half-Heusler HfIrAs [F-43m] / r2SCAN meta-GGA / interband ε2 (0.5 eV) 5.0 / interband ε2 (0.75 eV) 4.5 / interband ε2 (1 eV) 4.3 / interband ε2 (1.25 eV) 4.2 / interband ε2 (1.5 eV) 4.4 / interband ε2 (2 eV) 5.5
tetragonal ScNi₂B₂ [I4/mmm, #139] / r2SCAN meta-GGA / interband ε2 (0.5 eV) 87 / interband ε2 (0.75 eV) 67 / interband ε2 (1 eV) 46 / interband ε2 (1.25 eV) 37 / interband ε2 (1.5 eV) 24 / interband ε2 (2 eV) 14
Ca2NbIr3 [P63/mmc] / r2SCAN meta-GGA / interband ε2 (0.5 eV) 50 / interband ε2 (0.75 eV) 31 / interband ε2 (1 eV) 33 / interband ε2 (1.25 eV) 35 / interband ε2 (1.5 eV) 27 / interband ε2 (2 eV) 23
Ni3Au2Ga2 [R-3m] / r2SCAN meta-GGA / interband ε2 (3 eV) 12 / interband ε2 (5 eV) 7.2
cubic Zr₄Re₂N [Fd3̄m, #227] / r2SCAN meta-GGA / interband ε2 (0.5 eV) 81 / interband ε2 (0.75 eV) 60 / interband ε2 (1 eV) 47 / interband ε2 (1.25 eV) 35 / interband ε2 (1.5 eV) 38 / interband ε2 (2 eV) 29
tetragonal La₂Ir₃PdAl₄ [P4̄m2, #115] / r2SCAN meta-GGA / interband ε2 (3 eV) 12 / interband ε2 (5 eV) 6.8
monoclinic La₂PtZnIn [P2₁/m, #11] / r2SCAN meta-GGA / interband ε2 (3 eV) 10 / interband ε2 (5 eV) 7.9
orthorhombic SrAuAs₂ [Cmcm, #63] / r2SCAN meta-GGA / interband ε2 (0.5 eV) 21 / interband ε2 (0.75 eV) 11 / interband ε2 (1 eV) 8.9 / interband ε2 (1.25 eV) 7.0 / interband ε2 (1.5 eV) 5.3 / interband ε2 (2 eV) 6.9
tetragonal Ag₂Au₈Sb [P4/mmm, #123] / r2SCAN meta-GGA / interband ε2 (3 eV) 6.7 / interband ε2 (5 eV) 4.7
cubic Mn₂RuGe [F4̄3m, #216] / r2SCAN meta-GGA / interband ε2 (0.5 eV) 53 / interband ε2 (0.75 eV) 45 / interband ε2 (1 eV) 32 / interband ε2 (1.25 eV) 29 / interband ε2 (1.5 eV) 22 / interband ε2 (2 eV) 25
hexagonal AgAu₅ [P6̄2m, #189] / r2SCAN meta-GGA / interband ε2 (0.5 eV) 43 / interband ε2 (0.75 eV) 10 / interband ε2 (1 eV) 4.3 / interband ε2 (1.25 eV) 2.5 / interband ε2 (1.5 eV) 2.3 / interband ε2 (2 eV) 2.3
Ba2Ga5Ge3 [P-4m2] / r2SCAN meta-GGA / interband ε2 (3 eV) 19 / interband ε2 (5 eV) 6.3
tetragonal PrRhGe₃ [I4mm, #107] / r2SCAN meta-GGA / interband ε2 (0.5 eV) 31 / interband ε2 (0.75 eV) 29 / interband ε2 (1 eV) 31 / interband ε2 (1.25 eV) 26 / interband ε2 (1.5 eV) 29 / interband ε2 (2 eV) 25
rhombohedral Y₂Zn₁₂Al₅ [R3̄m, #166] / r2SCAN meta-GGA / interband ε2 (3 eV) 20 / interband ε2 (5 eV) 4.5
hexagonal ScCo₃Ge₂ [P6/mmm, #191] / r2SCAN meta-GGA / interband ε2 (3 eV) 12 / interband ε2 (5 eV) 9.4
rhombohedral SrIrZnSn [R3m, #160] / r2SCAN meta-GGA / interband ε2 (0.5 eV) 5.6 / interband ε2 (0.75 eV) 18 / interband ε2 (1 eV) 53 / interband ε2 (1.25 eV) 44 / interband ε2 (1.5 eV) 26 / interband ε2 (2 eV) 10
tetragonal Y₅AgAu₄ [P4/mmm, #123] / r2SCAN meta-GGA / interband ε2 (3 eV) 6.2 / interband ε2 (5 eV) 6.5
Hf4RhIr3 [I4/mmm] / r2SCAN meta-GGA / interband ε2 (3 eV) 10 / interband ε2 (5 eV) 13
hexagonal Y₃C₂Bi [P6₃/mmc, #194] / r2SCAN meta-GGA / interband ε2 (3 eV) 9.3 / interband ε2 (5 eV) 5.4
tetragonal Fe₄Ga [I4/m, #87] / r2SCAN meta-GGA / interband ε2 (3 eV) 13 / interband ε2 (5 eV) 6.3
orthorhombic Sc₂Pd₅Ag [Pbam, #55] / r2SCAN meta-GGA / interband ε2 (3 eV) 14 / interband ε2 (5 eV) 7.5
hexagonal CaLaTe₂ [P6₃/mmc, #194] / r2SCAN+rVV10 / interband ε2 (3 eV) 5.2 / interband ε2 (5 eV) 9.3
tetragonal SrMnRuGe₂ [I4̄m2, #119] / r2SCAN meta-GGA / interband ε2 (0.5 eV) 25 / interband ε2 (0.75 eV) 15 / interband ε2 (1 eV) 16 / interband ε2 (1.25 eV) 16 / interband ε2 (1.5 eV) 19 / interband ε2 (2 eV) 15
trigonal CaLaN [P3m1, #156] / r2SCAN+rVV10 / interband ε2 (3 eV) 1.4 / interband ε2 (5 eV) 4.7
trigonal BiFeSbO₆ [P312, #149] / r2SCAN+U / interband ε2 (0.5 eV) 7.6 / interband ε2 (0.75 eV) 9.1 / interband ε2 (1 eV) 9.3 / interband ε2 (1.25 eV) 3.9 / interband ε2 (1.5 eV) 2.5 / interband ε2 (2 eV) 1.4
LaNiPtGa2 [P4/nmm] / r2SCAN meta-GGA / interband ε2 (0.5 eV) 90 / interband ε2 (0.75 eV) 68 / interband ε2 (1 eV) 37 / interband ε2 (1.25 eV) 27 / interband ε2 (1.5 eV) 19 / interband ε2 (2 eV) 17
orthorhombic BaAg₂SnTe₄ [I222, #23] / r2SCAN+rVV10 / interband ε2 (0.5 eV) 0.92 / interband ε2 (0.75 eV) 0.71 / interband ε2 (1 eV) 0.83 / interband ε2 (1.25 eV) 1.2 / interband ε2 (1.5 eV) 2.0 / interband ε2 (2 eV) 4.2
orthorhombic Ti₂Pd₈As [Immm, #71] / r2SCAN meta-GGA / interband ε2 (0.5 eV) 30 / interband ε2 (0.75 eV) 32 / interband ε2 (1 eV) 31 / interband ε2 (1.25 eV) 25 / interband ε2 (1.5 eV) 34 / interband ε2 (2 eV) 30
LaCuGa2Al [I-4m2] / r2SCAN meta-GGA / interband ε2 (3 eV) 17 / interband ε2 (5 eV) 10
orthorhombic Nb₂AuN [Cmcm, #63] / r2SCAN meta-GGA / interband ε2 (0.5 eV) 72 / interband ε2 (0.75 eV) 53 / interband ε2 (1 eV) 32 / interband ε2 (1.25 eV) 31 / interband ε2 (1.5 eV) 34 / interband ε2 (2 eV) 28
La2PtAu3Ge4 [P-4m2] / r2SCAN meta-GGA / interband ε2 (3 eV) 12 / interband ε2 (5 eV) 7.9
hexagonal Zr₃Ir₂AuAl₃ [P6̄2m, #189] / r2SCAN meta-GGA / interband ε2 (3 eV) 15 / interband ε2 (5 eV) 8.9